First-principles data

Within r2SCAN+rVV10, Y6PdTe2 (P-62m) is found to have a computed band gap of 0.00 eV.
Within DFT (r2SCAN), YScFe10 (Pmmm) is found to have a computed band gap of 0.00 eV.
Within DFT (r2SCAN), Rh4PtZn2Ga (P4/mmm) is found to have a computed band gap of 0.00 eV.
Within GW (G0W0 from r2SCAN), BaHfSi3O9 (P-6c2) is found to have a computed band gap of 7.65 eV.
Within DFT (r2SCAN), Mg2PtAu (P4/mmm) is found to have a computed band gap of 0.00 eV.
monoclinic Na$_{3}$PaSn$_{2}$Te$_{6}$ (C2/m, #12) was studied in hybrid DFT (HSE06), where its computed band gap equals 1.39 eV.
Within hybrid DFT (HSE06), orthorhombic RbBaMnO$_{4}$ (Pnma, #62) is found to have a computed band gap of 3.50 eV.
AgLa3S7Sn (P63, No. 173) was studied in hybrid DFT (HSE06), where its computed band gap equals 2.97 eV.